We ran r²SCAN on La2H5 in I41/amd and found that its CIELAB lightness L* is 47, its a* (CIELAB colour) is 4, its CIELAB b* is -9 and its chroma (C*ab) is 10.
When inverse perovskite Yb3PbO is calculated with r²SCAN, the CIELAB lightness L* is 69, the a* (CIELAB colour) is 1, the CIELAB b* is -2 and the chroma (C*ab) is 2.
When Mo2RhIr in Pmm2 is calculated with r²SCAN, the volume-specific absorption cross-section σ_abs/V of a small sphere in H₂O (400–700 nm) is 6.6 μm²/μm³ and the volume-specific absorption cross-section σ_abs/V of a small sphere in H₂O (700–1350 nm) is 4.2 μm²/μm³.
When Ba2Ca(BO3)2 in R-3m is calculated with r²SCAN, the pressure derivative of the band gap is 97.4 meV/GPa, the calculated change in band gap per unit volumetric strain is -7.60 eV, the calculated slope of the minimum direct gap vs. ln(V/V0) is -7.60 eV and the inverse volume compressibility is 78.0 GPa.
We ran r2SCAN+rVV10 on La4AuTeSe2 in P2/m and found that its total spin magnetization with SOC is 0.46 μB per formula unit.
We ran r2SCAN+U on Li4MnTiW2O12 in P1 and found that its formation enthalpy is -2.4 eV per atom.
We ran r2SCAN+rVV10 on C33H20 in I-4 and found that its DOS effective mass md* of the conduction band is 6.1 mₑ, its 300 K effective density of conduction-band states NC is 3.8e+20 cm^-3, its energy offset of the second conduction band from the first is 0.18 eV, its effective hole mass is 5.1 mₑ, its hole DOS effective mass is 15 mₑ and its effective density of states at the valence band edge at 300 K is 1.5e+21 cm^-3.
We ran r²SCAN on Li2MnGeSe4 in Pc and found that its energy above the ground-state hull is 0.0 meV atom⁻¹, its E_coh per atom is 3.48 eV per atom and its density is 3.92 g/cc.
When CoPd2Te6 in P-31m is calculated with r2SCAN+rVV10, the formation enthalpy is -0.3 eV per atom.
We ran r2SCAN+U on K2Sr2PuO6 in C2/m and found that its ⟨V_Bader⟩(K) is 21.1 Å³, its ⟨V_Bader⟩(Sr) is 17.6 Å³, its ⟨V_Bader⟩(Pu) is 14.2 Å³ and its ⟨V_Bader⟩(O) is 17.9 Å³.
When Pd8Cu3Au8 in P-1 is calculated with r²SCAN, the shortest Pd–Cu distance is 2.71 Å, the shortest Pd–Au distance is 2.72 Å, the shortest Cu–Au distance is 2.73 Å and the minimum Pd–Pd interatomic distance is 2.75 Å.
We ran r²SCAN on La2IrAg in P21/m and found that its unscreened Drude plasma frequency ħω_p is 3.50 eV, its lowest of the three principal unscreened plasma energies is 3.06 eV, its lowest-energy plasmon is 11.45 eV, its percentage of solar radiation absorbed by an opaque slab is 44 %, its visible light transmittance of a 10 nm film is 26 % and its spectral extent of optical hyperbolicity is 0.00 eV.
When Ba3AgZn3 in C2/m is calculated with r²SCAN, the DOS at the Fermi level is 0.89 per eV per atom.
When La2H2TeSe in P-3m1 is calculated with r²SCAN, the mean Bader charge on lanthanum atoms is 1.80 e, the mean Bader charge on hydrogen atoms is -0.62 e, the mean Bader charge on tellurium atoms is -1.11 e and the mean Bader charge on selenium atoms is -1.24 e.
We ran r2SCAN shifted to the HSE06 gap on Na2C3O2 in C2/c and found that its refractive index (589 nm, 4° from c) is 1.50, its 589 nm index of refraction with vibration direction approximately normal to (100) is 1.66 and its index of refraction along b at a wavelength of 589 nm is 1.91.
When Y2AgAl8 in P4/mmm is calculated with r²SCAN, the ⟨V_Bader⟩(Y) is 15.7 Å³, the ⟨V_Bader⟩(Ag) is 31.1 Å³ and the ⟨V_Bader⟩(Al) is 18.3 Å³.
When RbK2AlP2 in Ibam is calculated with r2SCAN+rVV10, the EFG Vzz (P) is -3.52 ×10²¹ V/m² and the η of the EFG at P is 0.19.
We ran r²SCAN on MgBeH4 in I41/amd and found that its formation enthalpy is -0.2 eV per atom.
When Y2Co2AlSn3 in Cm is calculated with r²SCAN, the shortest Co–Al distance is 2.51 Å, the shortest Co–Sn distance is 2.57 Å and the shortest Y–Co distance is 2.82 Å.
We ran r2SCAN+rVV10 on Sn6AsTe3Se2 in C2/m and found that its DOS at the Fermi level is 0.32 per eV per atom.
We ran r²SCAN on Pt2NiSn in I4/mmm and found that its magnetic moment per atom is 0.0 μB/atom.
When Cs2Na2ZrTe4 in C222 is calculated with r2SCAN+rVV10 shifted to the HSE06 gap, the calculated absorption onset relative to the band gap is 0.23 eV, the direct absorption onset at α = 10 μm⁻¹ is 2.91 eV, the α_dir(589 nm) is 0.00 per μm and the ideal solar cell efficiency for a 0.5 μm thick absorber with direct absorption only is 9.0 %.
We ran r²SCAN on Sr2Co4GaSi3 in P4mm and found that its mean Bader charge on strontium atoms is 1.36 e, its mean Bader charge on cobalt atoms is -0.55 e, its mean Bader charge on gallium atoms is -0.26 e and its mean Bader charge on silicon atoms is -0.10 e.
We ran r2SCAN+U+rVV10 on K2Cu2MnCl6 in C2/m and found that its energy above the ground-state hull is 50 meV atom⁻¹ and its density is 2.95 g/cc.